Computed values

trigonal Cu1 In2 Li1 O4 [P-3m1, No. 164] / r2SCAN with independent particles and HSE06's gap, where absorption reaches 1 per μm (remark: by direct transitions alone, 2.31 eV above the indirect gap) / threshold energy hν for an absorption coefficient of 1 per micron: 4.10 eV
GaTiO3I [R-3] / r2SCAN with independent particles and G0W0's gap, where absorption reaches 1 per μm (remark: by direct transitions alone, 0.17 eV above the indirect gap) / threshold energy hν for an absorption coefficient of 1 per micron: 3.99 eV